formula & symmetry & case & measured & functional & remark & result \\
\hline
iron lead silicide Fe3PbSi2 & P-6m2, No. 187 & - & - & MACE-MPA-0 (machine-learned potential) & - & elastic constant C44 23.23 GPa; Poisson's ratio (Hill average) 0.348; longitudinal speed of sound in a polycrystal 4.981 km/s; transverse speed of sound in a polycrystal 2.402 km/s; elastic Debye temperature 320.8 K \\
LiNbO3-type magnesium titanate & R3c, No. 161 & uniaxial strain ε = +1% along [11-20] & unstrained MgTiO3 (R-3): static permittivity 17 & DFT-r2SCAN & - & static dielectric constant 22.3 \\
germanium dioxide (GeO2) & Pna21, No. 33 & uniaxial strain ε = -1% along [100] & - & r²SCAN+rVV10 & - & energy relative to the unstrained cell 0.196 meV/atom; uniaxial stress, positive in tension -0.427 GPa \\
lead titanium oxide Pb2Ti3O8 & C2/m, No. 12 & +1.5% equibiaxial strain in (010), other strain components zero & - & DFT-HSE06 & - & calculated band gap 3.01 eV \\
Cs2H2SSe & Pm & on the lattice of Rb2H2SSe & - & DFT-HSE06 & - & calculated smallest direct gap 4.094 eV \\
LaCd & Cmcm & - & - & DFT-r2SCAN & - & lowest optical phonon at the zone centre (negative if imaginary) 61.49 cm⁻¹ \\
kesterite SnZnAg2Te4 & - & (001) plane strained biaxially by +1.5% & - & DFT-PBEsol & - & lowest optical phonon at the zone centre (negative if imaginary) 30.09 cm⁻¹ \\
ordered Hg0.5Zn0.5S0.75Se0.25 & P3m1, No. 156 & - & - & MS1 & doubtful: it includes the strain energy of another functional's geometry & formation energy -0.42 eV per atom \\